DFT results

When a 3-layer stack of WSi2N4 in AbBcBbA BcCaCcB CbBaBbC stacking (sites lettered from the bottom, anions in capitals) is calculated with r2SCAN+rVV10 (remark: not checked against measurements), the site-averaged electrostatic potential difference φ_2 − φ_1 (layers indexed bottom to top) is 136.5 mV, the interlayer electron transfer from layer 1 up to layer 2 is -2.69 ×10¹² cm⁻², the site-averaged electrostatic potential difference φ_3 − φ_2 (layers indexed bottom to top) is -1.9 mV and the interlayer electron transfer from layer 2 up to layer 3 is 0.00 ×10¹² cm⁻².
We ran rev-vdW-DF2 on the reaction SiH(CH3)3* → SiH(CH3)2* + CH3* on Ru(0001) precovered with 11.8 Si per nm² (1.02 nm² cell) (remark: this method missed its lab check on clean surfaces' barriers; the barrier may be too high, as the path starts above the reactants' lowest state; counts from the reactant's rearranged layer; the top may be too high, as its layer is in a higher form than the reactant's) and found that its transition-state energy referenced to the vapour-phase reactant is 0.83 eV.